Computed values

| Crystal | Symmetry | Theory | Modulus of elasticity in shear [GPa] | E [GPa] | ν | Crystallographic density D_x [g/cm³] | Bulk modulus B [GPa] | A_U |
|---|---|---|---|---|---|---|---|---|
| AgCuPd2F8 | P-1 | r²SCAN | 15.2 | 41.8 | 0.37 | 5.59 | 47.6 | 3.4 |
| palladium(II) disulfate (PdS₂O₇) | P2₁/c | r²SCAN | 20.5 | 50.1 | 0.22 | 3.55 | 29.9 | 0.99 |
| Hf₃Zr₃AlSb₂ | P6̄2m | r²SCAN | 58.2 | 150 | 0.29 | 9.12 | 116 | 0.18 |
| SmZnPO | R3̄m | r²SCAN | 59.7 | 151 | 0.27 | 6.34 | 107 | 0.09 |